linear response in r²SCAN run on Sc8O5N [Pmmm], spin-orbit: if heavy finished: electron-phonon coupling parameter λ_el-ph = 0.44
linear response in r²SCAN run on Al2B5 [C2/m], spin-orbit: if heavy finished: electron-phonon coupling parameter λ_el-ph = 0.40
linear response in r²SCAN run on W2ScC3 [P63/mcm] finished: electron-phonon coupling parameter λ_el-ph = 0.25
linear response in PBEsol run on Y3CO [Fddd] finished: electron-phonon coupling parameter λ_el-ph = 0.31
linear response in r²SCAN run on Cd2Ac [Imma] finished: electron-phonon coupling parameter λ_el-ph = 0.70
linear response in r²SCAN run on ScV2MoC3H [R3m], spin-orbit: if heavy finished: electron-phonon coupling parameter λ_el-ph = 0.87
linear response in r²SCAN run on Mg5LiB10C2 [Amm2], spin-orbit: if heavy finished: electron-phonon coupling parameter λ_el-ph = 0.40
linear response in r²SCAN run on Ni3CoP8 [R-3], spin-orbit: if heavy finished: electron-phonon coupling parameter λ_el-ph = 0.51
linear response in r²SCAN run on Zr2ScN3 [P-3m1] finished: electron-phonon coupling parameter λ_el-ph = 0.68
linear response in r²SCAN run on Ti3InN2 [P63/mmc], spin-orbit: if heavy finished: electron-phonon coupling parameter λ_el-ph = 0.66
linear response in r²SCAN run on Co3Be4B2 [P-62m], spin-orbit: if heavy finished: electron-phonon coupling parameter λ_el-ph = 0.29
linear response in r²SCAN run on Nb4TiO5 [P4/mmm], spin-orbit: if heavy finished: electron-phonon coupling parameter λ_el-ph = 0.51
linear response in r²SCAN run on RuMg2Y2 [I4/mmm] finished: electron-phonon coupling parameter λ_el-ph = 0.23
linear response in r²SCAN run on AgCu2Pd4H3 [I4mm] finished: electron-phonon coupling parameter λ_el-ph = 0.64
linear response in r²SCAN run on AlSi2 [I41/amd], spin-orbit: if heavy finished: electron-phonon coupling parameter λ_el-ph = 0.45
linear response in PBEsol run on In3S4 [Fd-3m] finished: electron-phonon coupling parameter λ_el-ph = 1.20
linear response in r²SCAN run on Cu3Nb5Sc [P4/nmm], spin-orbit: if heavy finished: electron-phonon coupling parameter λ_el-ph = 0.94
linear response in r²SCAN run on HfTi3TaN5 [Cm] finished: electron-phonon coupling parameter λ_el-ph = 0.99
linear response in r²SCAN run on CuSe2 [Pa-3] finished: electron-phonon coupling parameter λ_el-ph = 0.61
linear response in r²SCAN run on Nb5As4 [I4/m] finished: electron-phonon coupling parameter λ_el-ph = 0.32
linear response in r²SCAN run on Zn7Tc6Ca2 [P31m], spin-orbit: if heavy finished: electron-phonon coupling parameter λ_el-ph = 0.41
linear response in r²SCAN run on Ti8CN6 [Fm-3m] finished: electron-phonon coupling parameter λ_el-ph = 0.51
linear response in r²SCAN run on Pd5Al3 [Pbam] finished: electron-phonon coupling parameter λ_el-ph = 0.27
linear response in r²SCAN run on Tc3Y2Si [P63/mmc], spin-orbit: if heavy finished: electron-phonon coupling parameter λ_el-ph = 0.51
linear response in PBEsol run on Cu3MgH [Pm-3m] finished: electron-phonon coupling parameter λ_el-ph = 0.84
linear response in r²SCAN run on Sc4O3N [Pm-3m] finished: electron-phonon coupling parameter λ_el-ph = 0.56
linear response in PBEsol run on B5CN4 [I-4] finished: electron-phonon coupling parameter λ_el-ph = 0.90
linear response in r²SCAN run on Zn2NdSi2 [I4/mmm] finished: electron-phonon coupling parameter λ_el-ph = 0.49
linear response in r²SCAN run on Pd6BH3 [P31m] finished: electron-phonon coupling parameter λ_el-ph = 0.35
linear response in r²SCAN run on Li2Sc2MgTi2B12 [R3m] finished: electron-phonon coupling parameter λ_el-ph = 0.36
linear response in r²SCAN run on ZrNb2C3 [P-3m1] finished: electron-phonon coupling parameter λ_el-ph = 0.85
linear response in r²SCAN run on PbNb6TaZr2 [P4/mmm] finished: electron-phonon coupling parameter λ_el-ph = 1.20